Relaxed structures from a DFT study of Mg on Zn's site at the Zn core of the 30° Shockley partial in ZnS (F-43m)

They can include metastable forms and reference structures, such as a clean host or a free molecule. Learned potentials proposed many of the starting structures, and made any amorphous part.

The defect in the dipole's cell (MgS288Zn287, charge -1, net moment 1 μB), relaxed in r2SCAN:
576
Lattice="20.4859 -18.6917 0.9476 19.2474 18.6917 -1.1336 0 0 15.2456" pbc="T T T"
Zn 12.672 9.666 -0.458
Zn 25.904 9.766 -0.523
S 25.896 12.076 -0.483
S 21.555 5.834 -0.37
Zn 17.109 6.578 -0.368
Zn 23.739 6.633 -0.429
S 17.101 8.92 -0.398
S 23.714 8.956 -0.442
Zn 19.302 9.708 -0.394
S 12.702 12.017 -0.448
S 19.316 12.044 -0.37
Zn 14.914 12.796 -0.377
Zn 21.52 12.844 -0.399
Zn 21.618 3.504 -0.291
S 21.555 15.175 -0.33
Zn 17.193 15.937 -0.282
Zn 19.607 0.387 -0.104
Zn 12.992 0.328 -0.027
Zn 17.557 -2.727 0.086
Zn 24.187 -2.73 0.102
S 15.389 -3.517 0.166
S 28.768 -3.423 0.18
Zn 28.744 -5.8 0.289
S 13.265 -6.651 0.361
Zn 11.035 -2.731 0.39
Zn 8.856 -5.837 0.559
S 8.84 -3.54 0.642
Zn 31.026 -2.759 0.575
S 35.466 -3.552 0.661
Zn 4.519 -2.706 0.748
Zn 29.257 0.631 0.734
S 37.789 -0.414 0.778
Zn 35.616 0.378 0.834
S 4.585 -0.373 0.854
S 31.288 -0.432 0.906
Zn 2.425 0.412 0.923
Zn 9.138 0.308 0.964
S 35.752 2.711 1.003
Zn 4.836 3.519 1.098
Zn 31.448 3.589 1.133
S 9.326 2.676 1.22
S 31.449 5.895 1.195
S 29.258 2.865 1.344
Zn 7.124 6.597 1.251
S 11.561 5.76 1.41
Zn 27.019 6.697 1.366
S 27.009 9.002 1.377
Zn 24.813 12.871 1.434
Zn 11.574 3.372 1.46
Zn 24.902 3.533 1.528
S 18.242 5.822 1.544
S 24.852 5.856 1.474
Zn 13.768 6.538 1.491
Zn 20.434 6.607 1.533
S 13.781 8.895 1.455
S 20.414 8.939 1.51
Zn 15.986 9.678 1.506
Zn 22.609 9.737 1.47
S 16.014 12.023 1.528
S 22.612 12.062 1.499
Zn 18.221 12.815 1.542
S 16.119 2.706 1.6
S 22.738 2.723 1.623
Zn 18.303 3.485 1.624
S 18.273 15.153 1.616
Zn 20.483 15.962 1.587
S 20.725 -0.397 1.818
S 27.383 -0.346 1.751
Zn 16.312 0.373 1.811
Zn 22.89 0.397 1.792
S 14.166 -0.412 1.883
S 23.086 -15.942 2.034
S 18.684 -3.506 2
S 25.369 -3.476 2.014
Zn 20.866 -2.727 1.975
Zn 27.574 -2.68 2.032
Zn 18.707 -15.175 2.073
S 18.767 -12.842 2.137
S 25.377 -12.826 2.119
Zn 20.973 -12.051 2.106
S 20.991 -9.714 2.121
Zn 23.197 -8.936 2.123
S 16.556 -6.618 2.149
S 23.192 -6.594 2.083
Zn 18.743 -5.833 2.087
Zn 25.399 -5.825 2.114
Zn 14.259 -2.73 2.067
Zn 14.407 -12.045 2.223
S 27.624 -9.733 2.187
Zn 16.584 -8.938 2.171
S 29.851 -6.606 2.215
S 14.393 -9.734 2.257
Zn 29.839 -8.974 2.274
Zn 12.158 -5.869 2.273
S 12.124 -3.582 2.26
Zn 9.97 -8.933 2.401
S 9.953 -6.63 2.448
Zn 32.081 -5.892 2.396
S 32.13 -3.542 2.484
S 5.581 -3.504 2.64
Zn 34.359 -2.769 2.56
Zn 7.796 -2.693 2.569
S 34.513 -0.425 2.739
Zn 38.886 0.393 2.691
S 1.325 -0.391 2.823
S 7.835 -0.386 2.75
Zn 5.707 0.409 2.765
Zn 32.367 0.423 2.802
Zn 34.694 3.518 2.919
S 5.931 2.749 3.004
S 32.488 2.738 3.027
Zn 8.202 3.439 3.111
Zn 30.345 6.672 3.11
Zn 28.137 3.619 3.237
S 8.221 5.81 3.164
S 10.456 8.919 3.247
S 28.14 5.92 3.253
Zn 10.447 6.547 3.298
Zn 25.901 9.768 3.292
S 25.895 12.078 3.33
S 12.764 2.667 3.407
S 26.011 2.749 3.447
S 14.912 5.798 3.408
S 21.553 5.836 3.442
Zn 17.109 6.577 3.444
Zn 23.736 6.634 3.38
S 17.103 8.918 3.415
S 23.713 8.957 3.371
Zn 12.671 9.671 3.352
Zn 19.303 9.708 3.418
S 12.698 12.025 3.359
S 19.319 12.043 3.443
Zn 14.913 12.796 3.432
Zn 21.522 12.844 3.413
S 19.44 2.717 3.542
Zn 14.953 3.449 3.485
Zn 21.616 3.508 3.517
S 21.558 15.175 3.483
Zn 17.184 15.935 3.526
Zn 26.185 0.434 3.603
S 10.931 -0.541 3.699
S 17.442 -0.4 3.732
S 24.036 -0.392 3.702
Zn 19.604 0.389 3.708
Zn 12.991 0.327 3.784
Zn 21.999 -15.165 3.944
S 22.011 -3.495 3.889
Zn 17.556 -2.726 3.896
Zn 24.208 -2.728 3.897
S 19.784 -15.962 3.973
S 22.066 -12.826 4.008
Zn 17.682 -12.054 4.049
Zn 24.283 -12.052 4.023
S 24.306 -9.705 4.033
Zn 19.884 -8.939 4.027
S 19.866 -6.607 3.994
S 26.529 -6.586 4.033
Zn 22.063 -5.832 3.981
S 15.388 -3.518 3.977
S 28.752 -3.431 3.995
S 15.482 -12.85 4.12
S 17.686 -9.726 4.071
Zn 26.523 -8.945 4.083
Zn 15.438 -5.834 4.056
Zn 28.741 -5.81 4.1
Zn 13.285 -8.958 4.171
S 13.264 -6.654 4.172
Zn 11.035 -2.731 4.202
S 11.078 -9.714 4.292
Zn 8.856 -5.837 4.371
Zn 30.989 -2.773 4.363
S 35.452 -3.551 4.461
S 8.839 -3.54 4.454
Zn 4.521 -2.705 4.56
S 37.785 -0.415 4.592
Zn 35.616 0.38 4.65
S 4.586 -0.372 4.667
S 31.199 -0.408 4.681
Zn 2.426 0.412 4.737
Zn 9.137 0.308 4.774
S 35.75 2.711 4.818
Zn 4.836 3.519 4.909
Zn 31.466 3.594 4.942
S 9.326 2.676 5.031
S 31.444 5.893 5.006
Zn 29.254 0.626 5.074
Zn 7.124 6.597 5.062
S 29.252 2.87 5.155
S 11.562 5.76 5.221
Zn 27.024 6.682 5.166
S 27.011 8.989 5.184
Zn 24.812 12.872 5.247
Zn 11.574 3.372 5.271
Zn 24.893 3.538 5.342
S 24.851 5.857 5.284
Zn 13.768 6.538 5.302
Zn 20.432 6.607 5.346
S 13.781 8.895 5.263
S 20.413 8.939 5.323
Zn 15.986 9.678 5.317
Zn 22.608 9.737 5.281
S 16.013 12.024 5.337
S 22.612 12.063 5.312
S 16.118 2.706 5.412
S 22.735 2.722 5.431
Zn 18.301 3.485 5.435
S 18.241 5.821 5.356
Zn 18.221 12.815 5.352
S 18.271 15.153 5.422
Zn 20.481 15.961 5.397
S 20.733 -0.396 5.622
S 27.317 -0.382 5.578
Zn 16.31 0.372 5.622
Zn 22.901 0.397 5.588
S 14.165 -0.413 5.694
S 23.086 -15.942 5.846
S 18.685 -3.505 5.807
S 25.357 -3.484 5.828
Zn 20.867 -2.727 5.779
Zn 18.707 -15.175 5.886
S 18.765 -12.842 5.949
S 25.377 -12.826 5.93
Zn 20.972 -12.052 5.917
S 20.989 -9.715 5.933
Zn 23.195 -8.939 5.935
S 23.188 -6.597 5.894
Zn 18.743 -5.833 5.896
Zn 25.394 -5.834 5.927
Zn 14.258 -2.731 5.878
Zn 27.569 -2.739 5.863
Zn 14.406 -12.046 6.034
S 27.624 -9.733 5.998
Zn 16.583 -8.939 5.981
S 16.556 -6.619 5.959
S 29.849 -6.607 6.028
S 14.391 -9.735 6.068
Zn 29.839 -8.977 6.086
Zn 12.157 -5.871 6.084
S 12.123 -3.584 6.071
Zn 9.969 -8.936 6.21
Zn 32.077 -5.886 6.202
S 9.953 -6.633 6.259
S 32.116 -3.527 6.267
Zn 34.353 -2.772 6.365
Zn 7.797 -2.693 6.381
S 5.582 -3.504 6.453
S 34.484 -0.425 6.542
Zn 38.883 0.393 6.505
S 1.322 -0.391 6.635
S 7.837 -0.386 6.562
Zn 5.708 0.409 6.576
Zn 32.344 0.42 6.609
Zn 34.69 3.516 6.732
S 5.932 2.748 6.815
S 32.478 2.734 6.84
Zn 8.203 3.437 6.922
Zn 30.346 6.673 6.926
S 8.221 5.809 6.975
Zn 28.121 3.626 7.076
S 28.139 5.919 7.063
Zn 10.447 6.545 7.11
S 10.455 8.916 7.057
Zn 25.903 9.764 7.098
S 25.896 12.074 7.14
S 12.764 2.667 7.219
S 14.911 5.799 7.22
Zn 23.734 6.636 7.192
S 17.102 8.919 7.226
S 23.713 8.957 7.181
Zn 12.671 9.668 7.159
Zn 19.302 9.707 7.231
S 12.698 12.021 7.159
Zn 14.912 12.797 7.241
Zn 21.521 12.844 7.225
S 26.002 2.746 7.258
Zn 14.953 3.45 7.298
Zn 21.612 3.506 7.328
S 21.552 5.834 7.252
Zn 17.109 6.577 7.256
S 19.317 12.043 7.254
S 21.557 15.174 7.293
Zn 17.186 15.936 7.333
S 19.438 2.715 7.352
S 10.932 -0.542 7.511
S 17.442 -0.402 7.54
S 24.014 -0.399 7.513
Zn 19.605 0.386 7.512
Zn 26.151 0.437 7.457
Zn 12.992 0.327 7.596
S 21.995 -3.501 7.698
Zn 17.557 -2.728 7.706
Zn 24.187 -2.735 7.707
S 19.783 -15.963 7.786
Zn 21.998 -15.167 7.756
S 22.064 -12.828 7.82
Zn 24.282 -12.055 7.835
S 24.304 -9.708 7.844
Zn 19.88 -8.943 7.838
S 19.86 -6.611 7.805
S 26.525 -6.591 7.847
Zn 22.056 -5.838 7.792
S 15.388 -3.518 7.787
S 28.746 -3.44 7.817
S 15.476 -12.852 7.932
Zn 17.677 -12.056 7.861
S 17.681 -9.729 7.882
Zn 26.521 -8.95 7.896
Zn 15.438 -5.835 7.867
Zn 28.739 -5.821 7.917
Zn 13.285 -8.959 7.982
S 13.263 -6.655 7.982
Zn 11.035 -2.732 8.014
S 11.077 -9.714 8.103
Zn 8.856 -5.838 8.182
Zn 30.991 -2.775 8.165
S 8.84 -3.542 8.266
S 35.454 -3.549 8.262
Zn 4.519 -2.706 8.371
S 37.769 -0.413 8.399
S 4.587 -0.373 8.477
S 31.18 -0.405 8.499
Zn 2.427 0.411 8.546
Zn 35.594 0.379 8.462
Zn 9.138 0.308 8.587
S 35.744 2.71 8.629
Zn 4.836 3.517 8.72
S 9.326 2.676 8.843
Zn 31.46 3.595 8.764
S 31.44 5.894 8.82
Zn 7.123 6.592 8.873
Zn 29.244 0.622 8.987
S 29.246 2.868 8.976
S 11.561 5.761 9.033
Zn 27.022 6.685 8.98
S 27.01 8.991 8.993
Zn 11.574 3.372 9.083
S 24.849 5.858 9.094
Zn 13.767 6.541 9.114
S 13.778 8.899 9.075
S 20.413 8.938 9.135
Zn 15.984 9.68 9.128
Zn 22.608 9.736 9.094
S 16.01 12.026 9.147
S 22.611 12.062 9.123
Zn 24.812 12.87 9.056
S 16.119 2.705 9.223
S 22.729 2.719 9.24
Zn 18.303 3.484 9.248
Zn 24.885 3.54 9.163
S 18.242 5.82 9.168
Zn 20.433 6.605 9.158
Zn 18.219 12.816 9.163
S 18.268 15.154 9.232
Zn 20.479 15.96 9.208
S 20.719 -0.401 9.431
S 27.292 -0.392 9.387
Zn 16.313 0.371 9.433
Zn 22.882 0.394 9.402
S 14.167 -0.413 9.505
S 18.681 -3.509 9.62
S 25.323 -3.494 9.634
Zn 20.863 -2.73 9.594
S 23.087 -15.943 9.657
Zn 18.702 -15.177 9.697
S 25.376 -12.829 9.741
Zn 20.969 -12.056 9.729
S 20.984 -9.719 9.744
Zn 23.19 -8.946 9.746
S 23.178 -6.604 9.706
Zn 18.74 -5.836 9.709
Zn 25.383 -5.844 9.739
Zn 27.525 -2.753 9.67
Zn 14.259 -2.731 9.689
S 18.762 -12.845 9.76
Zn 14.403 -12.046 9.848
S 27.622 -9.738 9.809
Zn 16.581 -8.941 9.793
S 16.553 -6.62 9.771
S 29.849 -6.616 9.841
S 14.389 -9.736 9.879
Zn 29.838 -8.983 9.897
Zn 12.157 -5.871 9.896
S 12.124 -3.584 9.883
Zn 9.969 -8.937 10.024
Zn 32.08 -5.896 10.004
S 32.134 -3.549 10.042
S 9.953 -6.634 10.07
Zn 34.356 -2.772 10.167
Zn 7.796 -2.694 10.192
S 5.582 -3.505 10.264
Zn 38.883 0.392 10.307
S 1.322 -0.392 10.443
S 7.837 -0.387 10.373
S 34.467 -0.422 10.354
Zn 5.708 0.408 10.388
Zn 32.323 0.436 10.462
Zn 34.685 3.521 10.545
S 5.932 2.748 10.627
S 32.476 2.751 10.657
Zn 8.203 3.437 10.734
Zn 30.341 6.669 10.747
S 8.221 5.809 10.787
Zn 28.117 3.624 10.907
S 28.133 5.923 10.872
Zn 10.447 6.546 10.922
S 10.455 8.917 10.871
Zn 25.902 9.766 10.909
S 25.896 12.076 10.95
S 12.764 2.667 11.03
S 14.911 5.8 11.03
Zn 23.737 6.632 11.008
S 17.101 8.92 11.037
S 23.713 8.955 10.993
Zn 12.669 9.675 10.973
Zn 19.302 9.708 11.042
S 12.694 12.029 10.976
Zn 21.52 12.844 11.036
S 25.993 2.744 11.065
Zn 14.954 3.45 11.108
Zn 21.618 3.503 11.146
S 21.554 5.832 11.065
Zn 17.109 6.578 11.067
S 19.316 12.044 11.065
Zn 14.91 12.8 11.052
S 21.555 15.174 11.104
Zn 17.182 15.936 11.143
S 19.441 2.714 11.165
S 10.933 -0.541 11.322
S 23.993 -0.401 11.319
Zn 19.605 0.385 11.329
Zn 26.138 0.434 11.268
S 17.442 -0.402 11.353
Zn 12.993 0.327 11.407
S 21.992 -3.505 11.513
Zn 17.556 -2.728 11.519
Zn 24.184 -2.733 11.531
S 19.782 -15.964 11.594
Zn 21.997 -15.169 11.566
S 22.062 -12.831 11.631
Zn 24.279 -12.06 11.646
S 19.857 -6.613 11.617
Zn 22.053 -5.84 11.606
S 15.388 -3.519 11.599
S 28.661 -3.473 11.611
S 15.477 -12.848 11.743
Zn 17.677 -12.055 11.673
S 17.681 -9.728 11.694
S 24.298 -9.715 11.655
Zn 26.515 -8.963 11.706
Zn 19.879 -8.944 11.651
S 26.509 -6.609 11.657
Zn 15.437 -5.835 11.68
Zn 28.717 -5.839 11.724
Zn 13.284 -8.959 11.796
S 13.263 -6.655 11.794
Zn 11.036 -2.732 11.825
S 11.077 -9.715 11.915
Zn 8.856 -5.838 11.993
Mg 30.965 -2.717 12.012
S 8.84 -3.541 12.077
S 35.449 -3.547 12.074
Zn 4.519 -2.706 12.182
S 37.782 -0.414 12.204
S 4.585 -0.373 12.288
S 31.132 -0.299 12.347
Zn 35.611 0.379 12.257
Zn 9.139 0.308 12.398
Zn 2.425 0.411 12.357
S 35.748 2.711 12.436
Zn 4.836 3.517 12.532
Zn 31.428 3.583 12.592
S 31.443 5.892 12.635
S 9.326 2.676 12.655
Zn 7.124 6.595 12.686
S 29.223 2.894 12.792
S 11.562 5.76 12.845
Zn 27.021 6.691 12.789
S 27.009 8.998 12.804
Zn 11.574 3.372 12.894
S 24.853 5.853 12.907
Zn 13.767 6.541 12.924
S 13.779 8.899 12.886
S 20.414 8.938 12.945
Zn 15.984 9.681 12.939
Zn 22.609 9.736 12.904
S 22.611 12.062 12.934
Zn 24.813 12.87 12.868
S 16.12 2.705 13.035
Zn 24.902 3.53 12.989
S 18.242 5.821 12.979
Zn 20.434 6.606 12.969
S 16.009 12.027 12.959
Zn 18.218 12.817 12.975
S 18.267 15.155 13.044
Zn 20.478 15.961 13.019
S 22.737 2.719 13.057
Zn 18.304 3.484 13.059
S 20.723 -0.399 13.248
S 27.222 -0.409 13.169
Zn 16.313 0.372 13.245
Zn 22.89 0.392 13.222
S 14.167 -0.413 13.317
S 18.682 -3.508 13.433
Zn 20.864 -2.729 13.409
Zn 29.245 0.658 13.354
S 23.086 -15.943 13.468
Zn 18.703 -15.177 13.507
Zn 20.97 -12.056 13.54
S 23.176 -6.608 13.518
Zn 18.741 -5.835 13.522
S 25.321 -3.504 13.459
Zn 14.259 -2.73 13.501
Zn 27.519 -2.731 13.491
S 18.764 -12.844 13.571
S 25.376 -12.827 13.553
S 20.984 -9.72 13.555
S 27.624 -9.735 13.622
Zn 16.582 -8.94 13.606
Zn 23.19 -8.947 13.558
S 16.554 -6.62 13.583
Zn 25.382 -5.847 13.553
Zn 14.401 -12.047 13.662
S 14.391 -9.735 13.692
Zn 29.839 -8.975 13.71
S 29.853 -6.606 13.65
Zn 12.158 -5.87 13.708
S 12.124 -3.583 13.694
Zn 9.969 -8.934 13.835
Zn 32.088 -5.894 13.837
S 9.953 -6.631 13.882
S 32.17 -3.55 13.954
Zn 34.384 -2.771 14.005
Zn 7.796 -2.693 14.003
S 5.581 -3.505 14.075
Zn 38.882 0.392 14.12
S 7.836 -0.387 14.184
S 34.525 -0.428 14.158
Zn 5.707 0.408 14.199
Zn 32.374 0.394 14.239
S 1.322 -0.391 14.255
S 5.931 2.748 14.439
Zn 34.683 3.515 14.354
S 32.487 2.728 14.467
Zn 8.203 3.437 14.546
S 8.221 5.809 14.599
Zn 30.345 6.679 14.553
Zn 28.144 3.671 14.716
S 28.13 5.961 14.693
Zn 10.447 6.546 14.733
S 10.455 8.917 14.682
S 12.764 2.668 14.842
S 14.911 5.8 14.841
S 26.022 2.737 14.885
Zn 14.954 3.451 14.919
S 19.441 2.716 14.977
S 10.932 -0.54 15.133
S 23.996 -0.399 15.149
Zn 26.151 0.402 15.092
S 17.443 -0.4 15.166
S 21.995 -3.503 15.328
S 19.783 -15.963 15.405
Zn 21.998 -15.166 15.377
S 22.065 -12.827 15.442
S 19.86 -6.611 15.43
Zn 22.056 -5.837 15.418
Zn 17.679 -12.056 15.484
Zn 24.283 -12.053 15.457
S 17.683 -9.728 15.506
S 24.307 -9.706 15.467
Zn 19.881 -8.943 15.462
Zn 26.524 -8.945 15.518
S 26.532 -6.587 15.467
Zn 15.439 -5.833 15.491
S 15.481 -12.852 15.554
Zn 13.287 -8.955 15.607
S 11.08 -9.706 15.727
